Calculated properties

Task: estimate the r2SCAN + transition-state theory with r2SCAN vibrations result for the Ir vacancy on fcc Ir(311) (ideal cut) (remark: this method missed its lab check on pure metals' adatoms).
Answer: log10 D of the defect itself, not weighted by its concentration, in cm²/s at 300 °C along [0-11] -18.0, log10 of the surface mass-transport diffusivity δD (cm³/s) at 100 °C along [0-11] -42.8, log10 of the surface mass-transport diffusivity δD (cm³/s) at 300 °C along [0-11] -31.1 and log10 of the surface mass-transport diffusivity δD (cm³/s) at 400 °C along [0-11] -27.8

Q: What does r2SCAN + transition-state theory with r2SCAN vibrations give for an Al_i center in Al3V (I4/mmm) (Strukturbericht D0_22) (remark: this method missed its lab check on diffusion in compounds; a lower path may exist; uses lower magnetic states in which it wasn't relaxed)?
A: The log10 Dd ∥ c (defect diffusivity in cm²/s, T = 300 °C) is -11.7.

Q: What does r2SCAN + transition-state theory with r2SCAN vibrations give for a single rhodium atom adsorbed on the silicon-terminated (001) face of RhSi in the MnP structure (unreconstructed surface, lowest-energy termination) (remark: this method missed its lab check on pure metals' adatoms; its lowest form is Si vacancy plus Si adatom plus Rh adatom; a lower path may exist; may depend on the cell's size; this ideal face wouldn't be stable in equilibrium)?
A: The log10 of the in-plane defect diffusivity perpendicular to [010] in cm²/s at 300 °C is -17.8, the log₁₀ δD (surface mass transport, cm³/s, 100 °C, across [010], stoichiometric) is -39.0, the log₁₀ δD (surface mass transport, cm³/s, 300 °C, across [010], stoichiometric) is -29.0 and the log₁₀ δD (surface mass transport, cm³/s, 400 °C, across [010], stoichiometric) is -26.2.

Q: What does RPBE + transition-state theory with r2SCAN vibrations give for substitutional Al on the Ni sublattice paired with a single Ni vacancy in Ni5Al3 (Cmmm) (with lattice parameters ordered a < b) (remark: the same calculation in r2SCAN missed its lab check on diffusion in compounds)?
A: The log10 Dd ∥ c (defect diffusivity in cm²/s, T = 300 °C) is -16.5.